Simulation summary

Ta2NiPdAl2 [C2/m] by SevenNet-l3i5 (machine-learned potential) => minimum optical phonon frequency ω_min at the Γ point (imaginary modes negative) -25.72 1/cm